crystal  space group  system  method  surface energy γ [J/m²]
MoIr2  Pnma  (100) face, 7.1 Å thick layer  MACE-MPA-0 (machine-learned potential)  2.82